Q: What does r2SCAN meta-GGA give for CrCuS4Ti (#62)?
A: The maximum sphere-projected spin moment is 2.68 μB and the relative energy of the lowest-lying non-altermagnetic spin structure (lowest altermagnet taken as zero) is -4.3 meV per magnetic atom.

Task: estimate the HSE06 hybrid DFT result for Ac2NHTe (I-4m2).
Answer: calculated energy band gap 1.47 eV

Q: What does r2SCAN meta-GGA give for B2Cr2Si (#65)?
A: The heat of formation is -0.33 eV atom⁻¹.

Q: What does HSE06 hybrid DFT give for BeNa2Se4Si (#82)?
A: The calculated Eg^dir is 3.69 eV and the bandgap calculated with spin–orbit coupling (SOC) is 3.64 eV.

Task: estimate the r2SCAN meta-GGA result for ordered Cu7In0.5Ga0.5 (#123).
Answer: spectral reflectance R(λ) at 450 nm 49 %, spectral reflectance R(λ) at 550 nm 69 %, spectral reflectance R(λ) at 633 nm 83 % and spectral reflectance R(λ) at 650 nm 86 %

Q: What does r2SCAN meta-GGA give for MgRhTiZn (#99)?
A: The V/N is 15.7 Å³/atom.

Task: estimate the r²SCAN+U result for NbO8V3 (#8).
Answer: bulk-to-shear modulus ratio 2.96, longitudinal speed of sound 7.54 km/s, S-wave velocity VS 3.64 km/s, Debye velocity 4.09 km/s, ΘD 529 K and glass limit of κ_lat 1.6 W/mK

Task: estimate the r²SCAN+rVV10 result for C12H16Cl2N2O (#2).
Answer: hole mass along an axis tilted 18° from [1−10] 12 m_0 and hole mass along an axis tilted 12° from [110] 19 m_0

Task: estimate the r²SCAN + SOC result for Ag2Cl6Cs2Hg (#166).
Answer: spin splitting of the valence band 0.00 meV, valence-band linear Rashba/Dresselhaus spin-splitting coefficient 0.00 eV Å, magnitude of the conduction-band spin splitting 0.00 meV and spin-splitting strength α in the conduction band 0.00 eV Å

Q: What does r2SCAN meta-GGA give for Au3InGaSn (P21/m)?
A: The resistivity–mean free path product along the worst axis is 14.3 ×10⁻¹⁶ Ω m².

Task: estimate the r2SCAN meta-GGA result for the 119Sn Mössbauer spectrum of Au2In3Sn (R3m).
Answer: δIS (Sn, rel. to CaSnO3 or SnO2) 2.39 mm/s, ΔEQ(Sn) -0.06 mm/s, electric field gradient (EFG) Vzz at tin nuclei 0.70 ×10²¹ V/m² and tin electric field gradient (EFG) asymmetry parameter 0.00

Q: What does r²SCAN+U give for MnNa6O4 (#186)?
A: The electric field gradient (EFG) Vzz at manganese nuclei is -1.04 ×10²¹ V/m², the manganese electric field gradient (EFG) asymmetry parameter is 0.00, the absolute value of eQV_zz/h at the manganese nucleus is 8.27 MHz and the maximum manganese nuclear quadrupole resonance (NQR) frequency is 2.48 MHz.

Task: estimate the HSE06 hybrid DFT result for KRbS4U (#63).
Answer: calculated Eg^dir 1.35 eV, bandgap calculated with spin–orbit coupling (SOC) 0.96 eV and calculated direct band gap with SOC 0.96 eV

Task: estimate the r²SCAN shifted to the HSE06 gap result for Cs2InNa3O4 (#14).
Answer: threshold energy for direct absorption of 1 per micrometer 3.73 eV, calculated absorption threshold measured from the band-gap energy 0.06 eV, threshold energy for direct absorption of 10 per micrometer 4.42 eV, linear absorption coefficient (direct transitions, 589 nm) 0.00 per μm and ideal solar cell efficiency for a 0.5 μm thick absorber with direct absorption only 0.5 %

Task: estimate the r2SCAN meta-GGA result for Mg4Sn (#74).
Answer: mean Bader basin volume V_Bader of Mg 14.7 Å3 and mean Bader basin volume V_Bader of Sn 53.8 Å3

Q: What does r2SCAN meta-GGA give for BaAsF5 (Pbcm)?
A: The mean Bader basin volume V_Bader of Ba is 23.7 Å3, the mean Bader basin volume V_Bader of As is 16.0 Å3 and the mean Bader basin volume V_Bader of F is 15.4 Å3.

Q: What does r2SCAN meta-GGA give for NiRhW2 (#25)?
A: The elastic constant C44 is 143 GPa, the elastic constant C55 is 66.7 GPa and the elastic constant C66 is 113 GPa.

Q: What does r2SCAN meta-GGA give for As3BaCu3 (#223)?
A: The calculated energy band gap is 0.00 eV.

Q: What does HSE06 hybrid DFT give for Cs3Er2PrTe6 (#12) (remark: 4f levels left out)?
A: The calculated Eg^dir is 2.50 eV, the bandgap calculated with spin–orbit coupling (SOC) is 1.59 eV and the calculated direct band gap with SOC is 2.37 eV.

Q: What does r2SCAN meta-GGA give for GeNbO6Sc (#102)?
A: The shear modulus is 109 GPa, the E-modulus is 280 GPa, the ν is 0.29, the crystal density is 5.15 g/cm^3, the bulk modulus −V(∂P/∂V) is 213 GPa and the elastic anisotropy index Aᵁ is 1.2.

Q: What does r2SCAN meta-GGA give for Ir2NiW (#47)?
A: The plasma frequency is 5.50 eV, the √⟨v_F²⟩ is 4.30 ×10⁵ m/s, the ρλ is 7.70 ×10⁻¹⁶ Ω m², the ħω_p,min is 4.07 eV, the largest principal plasma frequency is 7.09 eV and the resistivity–mean free path product along the best axis is 4.82 ×10⁻¹⁶ Ω m².

Q: What does r2SCAN meta-GGA give for Ga3NiRu2Zr3 (#189)?
A: The real permittivity ε′ at 633 nm is 2.8 and the imaginary permittivity ε″ at 633 nm is 23.

Task: estimate the HSE06 hybrid DFT result for AgGaTeSe (Cc).
Answer: calculated Eg^dir 1.29 eV, bandgap calculated with spin–orbit coupling (SOC) 1.17 eV and calculated direct band gap with SOC 1.17 eV

Q: What does r2SCAN meta-GGA give for ZrNb2 (P63/mmc)?
A: The Zr 4d PDOS at EF (states/eV/Zr atom) is 1.34 and the Nb 4d PDOS at EF (states/eV/Nb atom) is 1.04.

Q: What does r²SCAN+rVV10 give for C14H14F3NO3 (#2)?
A: The mean Bader basin volume V_Bader of C is 9.0 Å3, the mean Bader basin volume V_Bader of H is 5.7 Å3, the mean Bader basin volume V_Bader of O is 16.8 Å3, the mean Bader basin volume V_Bader of N is 13.4 Å3 and the mean Bader basin volume V_Bader of F is 14.7 Å3.

Task: estimate the r2SCAN meta-GGA result for Mo3Nb5 (#123).
Answer: average Bader charge of Nb 0.37 e and average Bader charge of Mo -0.62 e

Task: estimate the r2SCAN meta-GGA result for CuMgO2 (#67).
Answer: bulk-to-shear modulus ratio 1.80, longitudinal speed of sound 7.29 km/s, S-wave velocity VS 4.12 km/s, Debye velocity 4.58 km/s, ΘD 645 K and glass limit of κ_lat 1.9 W/mK

Q: What does r2SCAN meta-GGA give for ScPd5Al4 (P4/mmm)?
A: The electric field gradient (EFG) Vzz at scandium nuclei is -2.32 ×10²¹ V/m², the scandium electric field gradient (EFG) asymmetry parameter is 0.00, the absolute value of eQV_zz/h at the scandium nucleus is 12.3 MHz and the maximum scandium nuclear quadrupole resonance (NQR) frequency is 2.64 MHz.

Task: estimate the r2SCAN meta-GGA result for CeNbO4I (C2/m).
Answer: Ce 5d PDOS at EF (states/eV/Ce atom) 0.017, Ce 4f PDOS at EF (states/eV/Ce atom) 4.07, Nb 4d PDOS at EF (states/eV/Nb atom) 0.040, O 2p PDOS at EF (states/eV/O atom) 0.025 and I 5p PDOS at EF (states/eV/I atom) 0.32

Q: What does r2SCAN meta-GGA give for AgCFeLa2 (#123)?
A: The electric field gradient (EFG) Vzz at silver nuclei is -1.11 ×10²¹ V/m², the silver electric field gradient (EFG) asymmetry parameter is 0.00, the electric field gradient (EFG) Vzz at carbon nuclei is -2.22 ×10²¹ V/m² and the carbon electric field gradient (EFG) asymmetry parameter is 0.00.

Task: estimate the r²SCAN+U+rVV10 result for TlCrVCl6 (P-31c).
Answer: V/N 26.6 Å³/atom

Q: What does r2SCAN meta-GGA give for NbTa2Ti5 (#42)?
A: The energy width ΔE of the hyperbolic window is 0.00 eV and the average interband ε₂ between 800 and 2500 nm is 49.